transition-state theory on optB88-vdW//r²SCAN+rVV10 (no better than guessing on published processes) predicts that the initial uptake of MoO2Cl2 after the inhibitor (dimethylamino)trimethylsilane (100 Pa; a full layer wherever it stays) on bare Mo(110) versus dried amorphous SiO2, with strained, exposed Si and 1.4 free OH per nm² (precursor at 10 Pa) (remark: r2SCAN+rVV10 missed its lab check on sticking probabilities; first steps on ideal surfaces, not a film's selectivity; one patch of a glass that a learned potential made; the slab has a lower form; this approach missed its lab check on selectivity; uptake on Mo(110) may be too high) has a log10 of the uptake rate on Mo(110) over that on dried SiO2 (250 °C) of 4.9.